Calculated properties

| Crystal | Case | Theory | Remark | Bader charge of the reacting N atom at the transition state [e] | Bader charge of the reacting H atom at the transition state [e] | Bader charge of the reacting Ru atom at the transition state [e] | Bader charge of the reacting C atom at the transition state [e] |
|---|---|---|---|---|---|---|---|
| a-Si<sub>3</sub>N<sub>4</sub> with 4.3 NH<sub>2</sub>/nm² and 4.3 NH/nm² | reaction N-H* + Ru(EtCp)2 → N-Ru(EtCp)* + EtCpH (Ru(EtCp)2 = bis(ethylcyclopentadienyl)ruthenium) at a full inhibitor layer of methanesulfonic acid (bound by MeSO3H + NH2* → CH3SO3* + NH3; 3.4 per nm²), 1.16 nm² supercell | r²SCAN+rVV10 | one patch of a glass that a learned potential made; the slab has a lower form | -2.10 | 0.32 | 0.84 | -0.25 |